Simulation summary

crystal, system, functional, remark, "r(Si-Si), bond formed, in the product geometry [Å]", H-Si internuclear distance across the new bond in the optimized product structure [Å]
otherwise H-covered Si(001)-2×1 with rebonded SB steps, "reaction SiH4(g) → SiH3* + H* (dissociative adsorption) at two neighbouring rebonded atoms at a step's foot (bare Si and bare Si), 4.73 nm² cell", r2SCAN+rVV10, -, 2.34, 1.49
clean Si0.5Ge0.5(001)-(2×1) strained to Si (−2.0%), "reaction SiH2Cl2(g) → SiHCl2* + H* (dissociative adsorption) at the two atoms of one dimer (bare Si and bare Si), 2.36 nm² slab cell", r2SCAN+rVV10, one random arrangement of the alloy, 2.32, 1.49